Computed values

Within mBEEF, NbSiTi (space group #189) is found to have a formation energy per atom of -0.65 eV/atom.
GeIrSi (space group #31) was studied in HSE06 hybrid DFT, where its formation energy per atom equals -0.42 eV/atom.
Within DFT-LDA, Cl2FRb (space group #123) is found to have a formation energy per atom of -1.61 eV/atom.
Mn3Nb2Si (space group #166) was studied in MACE-MPA-0 (machine-learned potential), where its formation energy per atom equals -0.40 eV/atom.